Calculated properties

| Crystal | Space group | Method | Remark | Result |
|---|---|---|---|---|
| monoclinic WMoHg2O8 | C2, no. 5 | r²SCAN | - | energy of formation -1.64 eV/atom |
| tetragonal MnPtCaSi2 | I-4m2, no. 119 | MACE-MPA-0 (machine-learned potential) | - | volume 17.0 Å³/atom |
| cubic InZnSc2 | Fm-3m, no. 225 | GGA-PBEsol | - | volume 19.8 Å³/atom |
| cubic ZnCoAuHf | F-43m, no. 216 | PET-OMat-S (machine-learned potential) | not the ground state; without LO-TO splitting | top optical phonon 154 cm-1 |